- the gas-phase insertion MoI4 + SiCl2 → Mo(SiCl2I)I3: ωB97X-D3(BJ) Mo-I distance (reacting bond in the first reactant) 2.53 Å, Mo-I Mayer bond order (reacting bond in the first reactant) 1.28, Hirshfeld charge on the Mo in the first reactant 0.34 e
- transition state for protolytic elimination of HI from MoI4 + CH3CH(CH3)OH to form Mo(CH3CH(CH3)O)I3 in the gas phase, triplet path: ωB97X-D3(BJ) Mo-I distance (breaking bond) 2.91 Å, Mo-I Mayer bond order (breaking bond) 0.55, H-O distance (breaking bond) 1.47 Å, H-O Mayer bond order (breaking bond) 0.16, Mo-O distance (forming bond) 1.91 Å, Mo-O Mayer bond order (forming bond) 0.80
- the transition state of the gas-phase ligand exchange MoI4 + SiCl4 → MoClI3 + SiCl3I, triplet path: ωB97X-D3(BJ) Mo-I distance (breaking bond) 2.62 Å, Mo-I Mayer bond order (breaking bond) 0.89, Si-Cl distance (breaking bond) 2.28 Å, Si-Cl Mayer bond order (breaking bond) 0.74, Mo-Cl distance (forming bond) 2.51 Å, Mo-Cl Mayer bond order (forming bond) 0.56
- homogeneous gas reaction in which MoBr4 and AlI3 swap ligands to yield MoBr3I and AlBrI2: ωB97X-D3(BJ) Mo-I distance (new bond in the first product) 2.54 Å, Mo-I Mayer bond order (new bond in the first product) 1.28, Hirshfeld charge on the Mo in the first product 0.45 e, Al-Br distance (new bond in the second product) 2.23 Å, Al-Br Mayer bond order (new bond in the second product) 1.26, Hirshfeld charge on the Al in the second product 0.38 e